{"formula": "W2S3Se", "case": "sheet, +4% uniaxial strain along a shortest lattice vector, other dimensions held", "xc": "PBE", "average distance from each atom to its closest neighbor [angstrom]": 2.435, "vertical distance between the top and bottom atoms [angstrom]": 3.258, "shortest Se–neighbor distance in the first coordination shell [angstrom]": 2.543, "maximum distance from Se to its first-shell neighbors [angstrom]": 2.565}
{"formula": "Ga2Al2PAs3", "sg": "Cm", "case": "+2% uniaxial strain along [100], other dimensions held", "xc": "PBEsol", "average distance from each atom to its closest neighbor [angstrom]": 2.425, "shortest P–neighbor distance in the first coordination shell [angstrom]": 2.390, "maximum distance from P to its first-shell neighbors [angstrom]": 2.405}
{"formula": "ordered MoS1.5Se0.5", "sg": "R3m, no. 160", "case": "-3% biaxial (0001) strain at constant perpendicular cell length", "xc": "PBE+D3(BJ)", "average distance from each atom to its closest neighbor [angstrom]": 2.401, "shortest S–neighbor distance in the first coordination shell [angstrom]": 2.375, "maximum distance from S to its first-shell neighbors [angstrom]": 2.386}
{"formula": "Hf2Ti2NbN5", "sg": "Cm", "case": "+2% uniaxial strain along [001], other dimensions held", "xc": "PBEsol", "average distance from each atom to its closest neighbor [angstrom]": 2.154, "shortest N–neighbor distance in the first coordination shell [angstrom]": 2.091, "maximum distance from N to its first-shell neighbors [angstrom]": 2.338}
{"formula": "Al2Ga4P3Sb3", "sg": "P-4m2, no. 115", "case": "uniaxially strained by +2.4% along [110], zero transverse strain", "xc": "PBE", "average distance from each atom to its closest neighbor [angstrom]": 2.515, "shortest Al–neighbor distance in the first coordination shell [angstrom]": 2.460, "maximum distance from Al to its first-shell neighbors [angstrom]": 2.656}
{"formula": "SnZnNiCo", "sg": "P4mm, no. 99", "case": "+2.4% biaxial (001) strain at constant perpendicular cell length", "xc": "PBE", "average distance from each atom to its closest neighbor [angstrom]": 2.649, "shortest Zn–neighbor distance in the first coordination shell [angstrom]": 2.633, "maximum distance from Zn to its first-shell neighbors [angstrom]": 3.181}
{"formula": "CaGe3Se2S2", "sg": "P4/mmm, no. 123", "case": "lattice fixed to that of CaSn3Se2S2", "xc": "PBEsol", "average distance from each atom to its closest neighbor [angstrom]": 2.917, "average nearest-neighbor distance at the 6-coordinate Ge site [angstrom]": 2.917}
{"formula": "ordered InP0.5As0.5", "sg": "P-4m2, no. 115", "case": "shear strain of +2.25% between the [001] and [100] directions", "xc": "PBEsol", "average distance from each atom to its closest neighbor [angstrom]": 2.571, "shortest As–neighbor distance in the first coordination shell [angstrom]": 2.611, "maximum distance from As to its first-shell neighbors [angstrom]": 2.630}
{"formula": "NiCo4Si10", "sg": "R-3m, no. 166", "case": "-4.5% biaxial (10-10) strain at constant perpendicular cell length", "xc": "PBE", "average distance from each atom to its closest neighbor [angstrom]": 2.228, "shortest Si–neighbor distance in the first coordination shell [angstrom]": 2.202, "maximum distance from Si to its first-shell neighbors [angstrom]": 2.658}
{"formula": "AlCl3", "sg": "C2/m, no. 12", "case": "+2.4% biaxial (001) strain at constant perpendicular cell length", "xc": "PBE+D3(BJ)", "average distance from each atom to its closest neighbor [angstrom]": 2.349, "shortest Cl–neighbor distance in the first coordination shell [angstrom]": 2.349, "maximum distance from Cl to its first-shell neighbors [angstrom]": 2.350}
{"formula": "tetragonal AuCsCl3 perovskite", "sg": "I4/mmm, no. 139", "case": "uniaxially strained by +2.4% along [001], zero transverse strain", "xc": "PBEsol", "average distance from each atom to its closest neighbor [angstrom]": 2.593, "shortest Au–neighbor distance in the first coordination shell [angstrom]": 2.300, "maximum distance from Au to its first-shell neighbors [angstrom]": 2.330}
{"formula": "NiW3", "sg": "Fm-3m", "case": "on the lattice of TaW3", "xc": "LDA", "average distance from each atom to its closest neighbor [angstrom]": 2.733, "average nearest-neighbor distance at the 8-coordinate Ni site [angstrom]": 2.733}
{"formula": "AlScAs2", "sg": "P3m1, no. 156", "case": "lattice fixed to that of GaAlAs2", "xc": "PBE", "average distance from each atom to its closest neighbor [angstrom]": 2.441, "average nearest-neighbor distance at the 4-coordinate Sc site [angstrom]": 2.541}
{"formula": "In4Al3P7", "sg": "R3m", "case": "on the lattice of In4Ga3P7", "xc": "PBE", "average distance from each atom to its closest neighbor [angstrom]": 2.459, "average nearest-neighbor distance at the 4-coordinate Al site [angstrom]": 2.440}
{"formula": "Cd4SiS6", "sg": "Cc, no. 9", "case": "shear strain of +5.4% between the [010] and [100] directions", "xc": "PBEsol", "average distance from each atom to its closest neighbor [angstrom]": 2.338, "shortest S–neighbor distance in the first coordination shell [angstrom]": 2.111, "maximum distance from S to its first-shell neighbors [angstrom]": 2.545}
{"formula": "Hf3TiS8", "case": "sheet, -1% biaxial strain in its plane", "xc": "PBEsol", "average distance from each atom to its closest neighbor [angstrom]": 2.472, "vertical distance between the top and bottom atoms [angstrom]": 2.988, "shortest Hf–neighbor distance in the first coordination shell [angstrom]": 2.492, "maximum distance from Hf to its first-shell neighbors [angstrom]": 2.532}
{"formula": "AgInB2C2", "sg": "P-3m1, no. 164", "case": "lattice fixed to that of LiAgB2C2", "xc": "PBEsol", "average distance from each atom to its closest neighbor [angstrom]": 1.906, "average nearest-neighbor distance at the 12-coordinate In site [angstrom]": 2.619}
{"formula": "Sn3Se2Te", "sg": "I4/mmm, no. 139", "case": "+2% biaxial (100) strain at constant perpendicular cell length", "xc": "PBEsol", "average distance from each atom to its closest neighbor [angstrom]": 3.015, "shortest Se–neighbor distance in the first coordination shell [angstrom]": 2.989, "maximum distance from Se to its first-shell neighbors [angstrom]": 3.081}
{"formula": "CuPt-ordered Ga2PAs", "sg": "R3m", "case": "+1.5% biaxial strain in the (11-20) plane, other dimensions held", "xc": "PBEsol", "average distance from each atom to its closest neighbor [angstrom]": 2.402, "shortest As–neighbor distance in the first coordination shell [angstrom]": 2.439, "maximum distance from As to its first-shell neighbors [angstrom]": 2.479}
{"formula": "Co7Fe", "sg": "P4/mmm, no. 123", "case": "shear strain of +2.25% between the [110] and [001] directions", "xc": "PBE", "average distance from each atom to its closest neighbor [angstrom]": 2.454, "shortest Co–neighbor distance in the first coordination shell [angstrom]": 2.441, "maximum distance from Co to its first-shell neighbors [angstrom]": 2.596}
{"formula": "AsTe2I", "sg": "Pmma, no. 51", "case": "lattice fixed to that of AuTe2I", "xc": "PBEsol", "average distance from each atom to its closest neighbor [angstrom]": 2.874, "average nearest-neighbor distance at the 4-coordinate As site [angstrom]": 2.851}
{"formula": "γ-Li3PO4", "case": "-3% biaxial (001) strain at constant perpendicular cell length", "xc": "PBEsol", "average distance from each atom to its closest neighbor [angstrom]": 1.669, "shortest O–neighbor distance in the first coordination shell [angstrom]": 1.540, "maximum distance from O to its first-shell neighbors [angstrom]": 1.548}
{"formula": "Al4Ba", "sg": "I4/mmm, no. 139", "case": "uniaxially strained by +1.5% along [001], zero transverse strain", "xc": "r2SCAN", "average distance from each atom to its closest neighbor [angstrom]": 2.884, "shortest Ba–neighbor distance in the first coordination shell [angstrom]": 3.505, "maximum distance from Ba to its first-shell neighbors [angstrom]": 3.669}
{"formula": "Y2La4O9", "sg": "C2/m, no. 12", "case": "+3% biaxial (001) strain at constant perpendicular cell length", "xc": "PBE", "average distance from each atom to its closest neighbor [angstrom]": 2.348, "shortest La–neighbor distance in the first coordination shell [angstrom]": 2.377, "maximum distance from La to its first-shell neighbors [angstrom]": 2.830}